Calculated properties

* orthorhombic tin selenide Sn3Se4 [#55]: r2SCAN volume 30.8 A^3/atom
* Sc17HfB36 [R-3m], (01-12) surface: r2SCAN vacuum work function 3.78 eV
* scheelite strontium tungstate [#88], ion: H, by: interstitial, directions: 3: a learned potential (on structures that it relaxed and DFT didn't) MLIP hydrogen interstitial migration energy for three-dimensional diffusion 0.582 eV
* orthorhombic samarium gallium germanide Sm2Ga3Ge [#25]: r2SCAN+rVV10 calculated density 7.63 g/cm3, signed distance to the hull of all other phases (positive above) -6 meV/atom, total density of states (TDOS) at EF 0.29 per eV per atom
* monoclinic zinc titanium tungsten oxide Zn16TiW7O32 [#5], (010) slab: r2SCAN+U surface energy 0.41 J/m²
* Ag16CdIn14TeSe16S16 [C2], no spin: HSEsol volume 25.5 A^3/atom
* trigonal strontium tin oxide Sr9Sn3O2 [#164]: HSE06 with spin-orbit coupling Eg,dir − Eg (HSE06+SOC) 0.00 eV, SOC-induced band gap narrowing (HSE06) 0.12 eV
* monoclinic manganese platinum selenide MnPt2Se6 [#12]: r2SCAN+rVV10 ΔEf -0.50 eV atom⁻¹
* BaSi4O9 [P321], interstitial S: r2SCAN, against HSE06's band edges donor depth below Ec 4.10 eV, acceptor level above the VBM 4.14 eV, depth of the deepest CTL from the closest band edge 2.36 eV
* hexagonal GaInO3, (10-10) slab: band alignment in G0W0 (on r2SCAN's bands) G0W0 ionization potential 7.84 eV, depth of the G0W0 conduction band minimum below the vacuum level at the most stable surface 4.11 eV
* KPrTe2 [R-3m]: r2SCAN+rVV10 calculated density 4.83 g/cm3, signed distance to the hull of all other phases (positive above) -127 meV/atom
* La4RhAu3 [Pmm2]: r2SCAN magnetic moment 0.00 μ_B/atom